First-principles data

In3PBi2 (space group No. 156) by rev-vdW-DF2 -> calculated band gap 0.00 eV
RuP (space group No. 63) by DFT-HSE06 -> calculated band gap 0.00 eV
Mo3S4SeTe (space group Cm) by HSE06+D3(BJ) -> calculated band gap 1.33 eV
GeO2 (space group No. 82) by DFT-r2SCAN -> calculated band gap 4.51 eV [expt.: GeO2 (amorphous): optical gap 5.63 eV]